First-principles data

Task: estimate the DFT (PBEsol) result for the band of the antisymmetric Si-C stretch of CH3 bonded to Si (mixed with the Al-O stretch of OH bonded to two Al; 2 modes per cell) at the reacting site before the step O-SiMe3* + Al2Me6 → O-Al2Me5* + SiMe4 (earlier: SiMe3(NMe2) binds at O-H and loses NMe2 as HNMe2) on hydroxylated α-Al2O3(0001) with a bridging OH density of 15.3 nm⁻² (cell area 1.4 nm²) (remark: not checked against measurements).
Answer: absolute IR intensity A per cell (E-field perpendicular to the surface) 31 km/mol

Task: estimate the r²SCAN-D4//ωB97X-D3(BJ) result for the gas-phase dissociative ionization e⁻ + ScCp2H → ScCpH⁺ + Cp + 2 e⁻ (remark: not checked against measurements).
Answer: 0 K thermochemical threshold energy 10.14 eV